Simulation summary

| Compound | Space group | System | experimental value | Theory | Result |
|---|---|---|---|---|---|
| Zr₄ON | I4₁md | - | - | r2SCAN meta-GGA | elongation of the equilibrium morphology 1; flatness of the equilibrium crystal habit 1.177; fractional area of the dominant set of symmetry-equivalent faces on the Wulff polyhedron 64 %; weighted surface energy of the Wulff shape 1.79 J/m2; ΔEf (5 nm particle) -1.431 eV atom⁻¹; ECS sphericity 0.93 |
| rock-salt MgS | - | - | - | HSE06 hybrid DFT | magnetization M 0.0 μ_B/atom |
| MgSb₄Te₇ | P3̄m1 | - | - | HSE06 hybrid DFT | computed bandgap 0.4 eV |
| rhombohedral BiFeO₃ | - | - | BiFeO3 (perovskite): saturation moment per atom 0.01 μB (in a saturating field, 5 K, weak ferromagnetism of canted antiferromagnet, epitaxial film, SQUID magnetometry) | r2SCAN meta-GGA | magnetization M 0.0 μ_B/atom |
| Tl₂ZrTe₃ | P2₁/m | - | - | r2SCAN meta-GGA | shear modulus G 15 GPa; Young's modulus 37 GPa |
| Cs₂Pt₃Se₄ | Fmmm | - | - | r2SCAN meta-GGA | bulk elastic modulus 22 GPa |
| In₈Mo(PF₆)₇F₆ | P1̄ | - | - | r2SCAN meta-GGA | mean atomic volume 15 Å³ per atom |
| Zr₅O₂N₅ (101) | C2/m | - | - | r2SCAN meta-GGA | work function φ 3.7 eV |
| Ba₂₄W₆TcSbO₄₈ | Fm3̄m | spin-paired calculation | - | HSE06 hybrid DFT | D_calc 6.48 g/cm3 |
| ZrAg₂₀Au₁₅ | Pmm2 | - | - | r2SCAN meta-GGA | enthalpy of formation -0.1 eV atom⁻¹ |
| Hf₂ZrO (311̄) | Cc | - | - | r2SCAN+rVV10 | surface energy σ 2.3 J/m2 |
| Mg₃FeO₄ | C2/m | - | - | r2SCAN+U+rVV10 | maximum on-site magnetic moment 3.44 μ_B; μ0M 0.00 T; energy by which FM order is favored over the best competing order -2 meV per magnetic atom |